At the r2SCAN level, the (01-12) Y18Cu6SnSi5S42 surface (R3, No. 146) (remark: perhaps lowered by a distortion) shows a surface formation energy of 0.7 J/m^2.

At the r²SCAN+D4 level, the (0001) ZrTaTe4 surface (P-3m1, No. 164) shows a surface formation energy of 0.1 J/m^2.

According to r2SCAN, the (11-20) Mg17Zn9RuO27 surface (R3m, No. 160) has a surface formation energy of 2.1 J/m^2.

According to r2SCAN, the (100) surface of Ba2Ti5O9 (P4/mmm) has a surface formation energy of 1.1 J/m^2.

According to r2SCAN, the (210) Cd2SiO4 surface (Pnma, No. 62) has a surface formation energy of 0.7 J/m^2.

At the r²SCAN+rVV10 level, the (11-1) surface of BaTl8 (I4/mmm) shows a surface formation energy of 0.5 J/m^2.

At the r2SCAN level, the (0001) BiRu2O6 surface (P-31m, No. 162) shows a surface formation energy of 0.7 J/m^2.

At the r2SCAN level, the (311) NdIr2 surface (Fd-3m, No. 227) shows a surface formation energy of 1.9 J/m^2.